1. decomposition of adsorbed C6H6 to an adsorbed CCHCHCHCHCH ring and an adsorbed hydrogen atom on Cu(111): rev-vdW-DF2 (remark: this method missed its lab check) activation energy from the adsorbed reactant 1.58 eV, ETS relative to the gas-phase reactant 1.01 eV
2. orthorhombic RhSi in Pnma, (011) facet, outer planes as cut: Rh2/Si2/Si2/Rh2 at depths of 0.0/0.7/1.8/2.5 Å, axes: 5.6 × 3.1 × 6.4 Å: r2SCAN+rVV10//rev-vdW-DF2 (remark: not checked against measurements) surface energy γ 2.72 J/m²